Simulation summary

According to PBE, a freestanding sheet of Sn2HfSSe5 (remark: doubtful) has an ionization energy of 5.95 eV.
According to PBE, Sr2HfTiO6 [I4/m] (+0.75% biaxial strain in the (001) plane) has a strain energy of 1.102 meV per atom and an average of the two in-plane principal stresses (tension taken as positive) of 2.098 GPa.